First-principles data

| compound | symmetry | system | theory | result |
|---|---|---|---|---|
| Al3Ga2P4As | R3m | - | PBE | V/N 21.4 Å^3/atom |
| Ti3Mo5CN7 | Cm | +1.2% biaxial strain in the (010) plane | PET-OMAD-S (machine-learned potential) | strain energy 5.890 meV per atom; half-trace of the in-plane stress tensor (compression negative) 7.826 GPa |